{"formula": "Ga5MgRh2", "sg": "Immm", "xc": "r²SCAN", "g(E_F) [per eV per atom]": 0.33}
{"formula": "Al3LaNi", "sg": "Pnma", "xc": "r²SCAN", "g(E_F) [per eV per atom]": 0.50}
{"formula": "BiGa2Sn2", "sg": "P4/mbm", "xc": "r2SCAN+rVV10", "g(E_F) [per eV per atom]": 0.43}
{"formula": "CaNi4Si2", "sg": "P42/mnm", "xc": "r²SCAN", "g(E_F) [per eV per atom]": 0.51}
{"formula": "Nb5P4", "sg": "I4/m", "xc": "r²SCAN", "g(E_F) [per eV per atom]": 0.37}
{"formula": "GaIn5Sn", "sg": "Imma", "xc": "r²SCAN", "g(E_F) [per eV per atom]": 0.47}
{"formula": "Pt2ZnZr", "sg": "Fm-3m", "xc": "r²SCAN", "g(E_F) [per eV per atom]": 0.46}
{"formula": "AlCrFe", "sg": "I4mm", "xc": "r²SCAN", "g(E_F) [per eV per atom]": 0.67}
{"formula": "Cu4Si4Sr3", "sg": "Immm", "xc": "r²SCAN", "g(E_F) [per eV per atom]": 0.43}
{"formula": "IrPtRh2", "sg": "Pmmm", "xc": "r²SCAN", "g(E_F) [per eV per atom]": 1.12}
{"formula": "CMg2Y3", "sg": "Cmmm", "xc": "r²SCAN", "g(E_F) [per eV per atom]": 0.63}
{"formula": "AsRu5Sc6", "sg": "Immm", "xc": "r²SCAN", "g(E_F) [per eV per atom]": 0.32}
{"formula": "Au2CaSc2", "sg": "P4/mbm", "xc": "r²SCAN", "g(E_F) [per eV per atom]": 0.83}
{"formula": "MoNb2", "sg": "I4/mmm", "xc": "r²SCAN", "g(E_F) [per eV per atom]": 0.85}
{"formula": "Zr3Pt5", "sg": "P4/mmm", "xc": "r²SCAN", "g(E_F) [per eV per atom]": 0.38}
{"formula": "EuAgBi", "sg": "P63/mmc", "xc": "r2SCAN+rVV10", "g(E_F) [per eV per atom]": 0.16}